GaLiSeS [No. 9] by r²SCAN → distance to the convex hull 3 meV/atom, crystal binding energy relative to isolated atoms 3.60 eV per atom, mass density 3.61 g/cm^3
FeNi₂Te₃ [No. 11] by HSE → calculated band gap 0.0 eV
MgHfPt2 [Cmcm] by r²SCAN → volume 17 Å³/atom
Rh₃B₂ [No. 43] by r²SCAN → ε2^inter(0.5 eV) 69, ε2^inter(0.75 eV) 40, ε2^inter(1 eV) 29, ε2^inter(1.25 eV) 25, ε2^inter(1.5 eV) 21, ε2^inter(2 eV) 16
PtZr [No. 221] by r²SCAN → shortest Zr–Pt bond length 2.89 Å
YLaSeS [No. 160] by r²SCAN → bulk resistivity times mean free path along the axis where the product is largest 43.4 ×10⁻¹⁶ Ω m²
In₃ZnSr [No. 107] by r²SCAN → 3d orbital population per Zn atom (occupied states) 10, Zn 3d-band center vs. EF (occupied states) -7.65 eV, 5s orbital population per In atom (occupied states) 1.3, In 5s-band center vs. EF (occupied states) -5.59 eV, 5p orbital population per In atom (occupied states) 2.5, In 5p-band center vs. EF (occupied states) -2.85 eV
VNi₂Te₃ [No. 11] by r2SCAN+rVV10 → volume dependence of the magnetic moment, ∂ln m/∂ln V 2.11, hydrostatic bulk modulus 30.1 GPa
MoInF₆ [No. 12] by HSE → highest Mo on-site moment magnitude within atom-centered spheres 1.74 Bohr magnetons
Cr₄TaTi [No. 216] by r²SCAN → bulk modulus B0 236 GPa
Pd₈La₂B [No. 38] by r²SCAN → ε2^inter(0.5 eV) 41, ε2^inter(0.75 eV) 38, ε2^inter(1 eV) 34, ε2^inter(1.25 eV) 28, ε2^inter(1.5 eV) 26, ε2^inter(2 eV) 22
Y6Ag5Bi [Immm] by r²SCAN → shortest Y–Ag bond length 3.02 Å, shortest Y–Bi bond length 3.21 Å
NaCa₄B₃O₉ [No. 40] by r²SCAN → energy offset between the first and second valence bands 0.01 eV
BeAgAsO₄ [No. 82] by r²SCAN → mean atoms-in-molecules (AIM) basin volume for Ag 19.3 Å^3, mean atoms-in-molecules (AIM) basin volume for Be 1.4 Å^3, mean atoms-in-molecules (AIM) basin volume for As 7.6 Å^3, mean atoms-in-molecules (AIM) basin volume for O 14.8 Å^3
Ba3PbV4O14 [P-1] by r²SCAN → 3d orbital population per V atom (occupied states) 3.0, mean energy of the filled vanadium 3d states measured from the valence band edge -2.99 eV, 2p orbital population per O atom (occupied states) 4.9, mean energy of the filled oxygen 2p states measured from the valence band edge -2.00 eV
Mn2Pt5Cu [I4/mmm] by r²SCAN → shear modulus G 94.5 GPa, E 247 GPa, Poisson ratio (ν) 0.31, mass density 16.4 g/cm^3, hydrostatic bulk modulus 215 GPa, universal anisotropy 0.46